First-principles data

- KNa2Sb (space group Fm-3m), +1.6% biaxial strain in the (001) plane: HSE06@PBE calculated smallest direct gap 1.327 eV; vs expt.: KNa2Sb (cubic, Fm-3m): band gap 1.0 eV (p-type photocathode)
- YScAu2Ga2 (space group No. 164), in the unit cell of YScCu2Ga2: HSE03 calculated band gap 0.0 eV